Calculated properties

Q: What does PBEsol give for tetragonal BiPd2 (I4/mmm)?
A: The net magnetization is 0.0 μ_B/atom.

Task: estimate the HSE06 result for trigonal Al2Ga4O9 (P-3c1).
Answer: net magnetization 0.0 μ_B/atom

Task: estimate the r²SCAN+rVV10 result for zircon-type LuO4V.
Answer: net magnetization 0.0 μ_B/atom

Task: estimate the r²SCAN+rVV10 result for Sb(TeO3)Cl (Pnma).
Answer: net magnetization 0.0 μ_B/atom